* amorphous In-Ga-Zn-O (In:Ga:Zn = 1:3:2), O atom (bonded to 2 Ga and 1 Zn; 2.63 Å from the defect) at an O vacancy with one H 2.1 Å away (charge -1; as H on metal; the missing O was bonded to 1 In, 1 Ga and 1 Zn; the metals nearest to the vacant site are Zn at 1.5 Å, Ga at 1.6 Å, In at 2.4 Å, Ga at 3.1 Å and Zn at 3.3 Å): r2SCAN (remark: not checked against measurements; a learned potential made the glass; the structure isn't a minimum in HSE06; metals trap two of the electrons, and in HSE06 such forms are almost never as stable as charge +1; without the cell's charged background, about 0.2 eV higher per unit of positive charge; with the core hole its sign may differ) initial-state O 1s core-level binding energy shift relative to the O average in the defect-free film -0.47 eV, initial-state O 1s core-level binding energy shift relative to the same atom in the defect-free structure -0.20 eV
* clean (-111)-oriented monoclinic HfO2 surface, N atom (bonded to 2 N, and to Hf of the surface) of intact adsorbed benzotriazole, coverage 0.76 per nm²: r²SCAN ΔSCF on r²SCAN+rVV10 geometries (remark: not checked against measurements; at best metastable, as a reacted form is lower) initial-state part of the N 1s shift (relative to N bonded to 2 N in gaseous benzotriazole) 2.38 eV
* bare NiSi(010), in the setting Pnma, whose b is the shortest axis, Si atom (bonded to 2 C and 2 Cl) of intact adsorbed SiMe2Cl2, coverage 0.89 per nm²: r²SCAN on r²SCAN+rVV10 geometries (remark: the thin slab distorts; the surface is metastable, as it has a lower form; at best metastable, as a reacted form is lower) atoms-in-molecules (AIM) charge on Si in the ground state 2.81 e, Bader charge on Si in the core-hole state, including the charge of the hole 1.85 e, gain in QTAIM electron population of the adsorbate due to the core hole (exaggerates the charge transfer) 0.55
* bare rutile SnO2(110), ordered monolayer of the alcohol C4H10O (R-OH → RO* + H*, R = butyl, H* on a surface anion): BEEF-vdW on rev-vdW-DF2 geometries (remark: this kind of calculation missed its lab check; sensitive to the slab's thickness; at one density or more, protons moved, so the layer isn't quite the equation's product) surface coverage that minimizes the energy per molecule (out of 2.33, 3.11 and 4.66) 2.33 molecules/nm²
* IrSi (space group Pnma), one He atom captured by the Si monovacancy: r²SCAN+rVV10 on rescaled r²SCAN geometries (remark: not checked against measurements) log10 of the vacancy concentration per host atom required to trap 50% of the He at 100 °C -27.7, log10 of the vacancy concentration per host atom required to trap 50% of the He at 400 °C -15.8, log10 of the vacancy concentration per host atom required to trap 50% of the He at 800 °C -10.4
* gaseous Rh(CO)(N2), name: carbonyl(dinitrogen)rhodium: G0W0@ωB97X-D3(BJ)//ωB97X-D3(BJ) (remark: not checked against measurements) vertical ionization energy from occupied level 7 (counted from the HOMO, degenerate levels as one) 15.0 eV, vertical ionization energy from occupied level 8 (counted from the HOMO, degenerate levels as one) 15.8 eV, vertical ionization energy from occupied level 9 (counted from the HOMO, degenerate levels as one) 16.8 eV, vertical ionization energy from occupied level 10 (counted from the HOMO, degenerate levels as one) 17.3 eV, vertical ionization energy from occupied level 11 (counted from the HOMO, degenerate levels as one) 18.8 eV, vertical ionization energy from occupied level 12 (counted from the HOMO, degenerate levels as one) 20.4 eV
* amorphous In-Ga-Zn-O (In:Ga:Zn = 1:4:1), O atom (bonded to 1 In, 2 Ga and 1 Zn at 1.88 to 2.35 Å), defect-free, quenched sample 6: LAK on r²SCAN geometries (remark: such values missed their lab check; a learned potential made the glass) ¹⁷O C_Q 2.12 MHz
* (010)-oriented β-Ga2O3 with a hydroxylated surface (terminal OH: 5.8 × 10¹⁴ cm⁻², bridging OH: 5.8 × 10¹⁴ cm⁻²), N atom (in C8H26HfN4; bonded to 2 C and Hf; one of 2 alike) of reacted Hf(NMe2)4 (turned into C8H26HfN4 (with H2 from the slab, on O)), coverage 0.73 per nm²: PBEsol ΔSCF on r²SCAN+rVV10 geometries (remark: not checked against measurements; other products may be lower) shift of the nitrogen 1s binding energy from that of nitrogen bonded to 2 C and one Hf in tetrakis(dimethylamino)hafnium vapour -0.14 eV
* Si, Zn–Co complex (Zn_Si–Co_i), charge -1, spin 1, about C3v symmetry, nucleus: Si with 4 Si at 2.35 to 2.36 Å, 4.6 Å from the atom with the most spin, mean of 3 alike: PBEsol on HSE06 geometries (remark: the isotropic part lacks core polarization) Fermi-contact hyperfine coupling a for silicon-29 -1.99 MHz, anisotropic ²⁹Si hyperfine constant b (A∥ = a + 2b) -0.54 MHz
* GaAs, B–vacancy complex (B_Ga–V_As), net spin 0 μB at charge +3 and 1 μB at charge +2: DD-r²SCAN (remark: one charge is never the lowest (negative U); such values missed their lab check) vertical photoluminescence energy for electron capture at charge +3 0.88 eV, vertical valence-band-to-defect transition energy, initial charge +3 0.47 eV
* (2×1)-reconstructed Si0.5Ge0.5(100) surface with each dimer atom terminated by one hydrogen atom, etch step (*Ge)(*Si)(*SiH)GeH + H2O2(g) → (*Si)(*SiH)GeH(OH) + *Ge(OH) (H2O2 breaking the Ge-Ge back bond), at the Ge that starts bonded to H at 1.54, Si at 2.40, Si at 2.46 and Ge at 2.44 Å, whose 2.44 Å bond breaks, 1.22 nm² cell: r²SCAN+rVV10 (remark: one random arrangement of the alloy) ZPE correction to the reactant adsorption energy 0.03 eV, ZPE correction to ΔE_rxn (product relative to separated reactants) 0.04 eV
* gaseous SbMe2(NCO), name: (isocyanato)dimethylantimony: G0W0@ωB97X-D3(BJ)//ωB97X-D3(BJ) (remark: not checked against measurements) vertical ionization energy from occupied level 14 (counted from the HOMO, degenerate levels as one) 28.2 eV, vertical ionization energy from occupied level 15 (counted from the HOMO, degenerate levels as one) 33.3 eV
* interstitial metal atom, Pb, in a-SiN:H with hydrogen concentration of 20 at.%, mean over cells' lowest sites: DD-PBE0 on r²SCAN geometries (remark: not checked against measurements; the glass is a bond-switching model; the guest binds to a flaw of the glass in some cells) (4+/2+) CTL above the VBM 0.88 eV, (2+/0) CTL above the VBM 2.88 eV
* clean (100) facet of the cubic polymorph of TaN (distorted structure), surface Ta atom (bonded to 5 N, and to 2 N of the adsorbate; 0.5 Å below the adsorbate-free surface's top heavy atom) beside intact adsorbed N2, coverage 0.65 per nm²: r²SCAN+rVV10 (remark: the thin slab distorts; the surface is metastable, as it has a lower form) d_min(Ta–N) 2.21 Å, longest Ta–N bond 2.38 Å, minimum Ta–N bond distance to the adsorbed species 2.17 Å, maximum bond length r_max(Ta–N_ads) 2.29 Å
* the second transition state in the aqueous cleavage of the Si-N bond of SiF2-NH in the ring SiF2NH(SiH2NH)3 (a cluster model of silicon nitride) by F⁻, 3 further explicit waters, etchant at 1 mol/L, associative path; at this point: H transfer: ωB97M-V/SMD//B3LYP-D4 Si–N(leaving group) Wiberg bond index 0.74, IAO atomic charge at the Si centre 1.84 e, IAO charge on the leaving N -1.19 e
* MoCl5* → MoCl4* + Cl* on Mo3Si(110), Si-terminated, 5.9 CH3 nm⁻² precoverage, 1.35 nm² cell: optB88-vdW//rev-vdW-DF2 (remark: the same calculation in rev-vdW-DF2 missed its lab check on clean surfaces' barriers; the layer rearranges into a higher form than its reference, and a lower one may exist) reaction barrier measured from the adsorbed reactant 0.49 eV, TS energy vs. gas-phase reactant -1.84 eV, transition-state destabilisation relative to the clean surface, both energies referenced to the gas (positive = less stable) 1.66 eV